With GGA-PBEsol, we obtain for the (110) surface of cubic double perovskite Ba2YMoO6 (11.8 Å film) an electronic density of states near the Fermi level (within about 0.2 eV) of 0.495 states/eV per atom. Calculations on the point defect In_Ga (site 1 of 2) in Cu-Ga compound Cu11Ga3 (Pm) (1 in 6) with OFR2 (remark: doubtful: it includes the strain energy of another functional's geometry) yield a substitutional energy of 0.6 eV. Calculations on the (010) surface of InGa2P2Sb (Imm2) (8.2 Å film) with r2SCAN+rVV10 yield an electron affinity (EA) of 4.1 eV. Calculations on a (001) surface slab of iridium nickel oxide (IrNiO4) (about 10 Å thick (on the ordered crystal's own axes), with S for the outermost O) with GGA-PBEsol yield an electronic density of states near the Fermi level (within about 0.2 eV) of 0.658 states/eV per atom. Calculations on the (100) surface of Hf4RuRh3 (I4/mmm) (9.0 Å film) with LDA (remark: doubtful: it includes the strain energy of another functional's geometry) yield an E_surf of 2.2 J m-2. Calculations on the (010) surface of La-Y-Ir-Ga compound LaYIrGa (Amm2) (6.2 Å film) with BLYP yield an electronic density of states near the Fermi level (within about 0.2 eV) of 0.891 states/eV per atom. With r2SCAN+D3(BJ), we obtain for a neutral Se vacancy (next to 1 Hf and 2 Ta) in Hf3TaS2Se6 (P2/m) (36-atom cell, from the pure elements) a defect formation energy of 2.7 eV. With GGA-PBEsol, we obtain for a (10-10) surface slab of hafnium tin germanide (Hf6Sn2Ge) (about 13 Å thick (on the ordered crystal's own axes), with In for the outermost Sn) a calculated band gap of 0.0 eV. With GGA-PBEsol, we obtain for the (001) surface of yttrium scandium arsenide (Y4ScAs5) (I4/m) (8.5 Å film) a work function φ of 3.9 eV. With PET-OMat-S (machine-learned potential), we obtain for Sr4Ag (I4/m) a K0 of 15 GPa. Calculations on the (110) surface of potassium antimonide (K3Sb2) (C2/c) (12.9 Å film) with HSE yield an electronic density of states near the Fermi level (within about 0.2 eV) of 0.532 states/eV per atom. With r²SCAN, we obtain for vanadium incorporated on the Ru sublattice in ruthenium boride (RuB2) (Pmmn) (1 in 8) an a-axis length of 2.878 Å, a length of lattice vector b of 4.597 Å, a c lattice constant of 4.029 Å, a mean dopant–neighbour distance over the 8 closest atoms of 2.174 Å and a relative variation of the volume per atom of -0.861 %.